Simulation summary

Compound & System & Method & Remark & Segregation energy at the most stable site, relative to a substitutional site in bulk Ru (negative = favorable segregation) [eV] \\
\hline
Sc solute at the (10-12)[1-210] symmetrical tilt grain boundary in hcp Ru & 1 solute atom per 0.69 nm² & PBEsol & the same calculation in r2SCAN missed its lab check & -0.88 \\